{"compound": "clean silicon (100) surface with p(2×2) ordering of buckled dimers", "system": "reaction SiCl4 → SiCl3* + Cl*, lateral cell area: 1.18 nm²", "method": "r²SCAN+rVV10", "remark": "the path was followed in a higher electronic state", "length of the new Si-Si bond in the product [Å]": 2.33, "r(Cl–Si) for the bond formed, product structure [Å]": 2.08}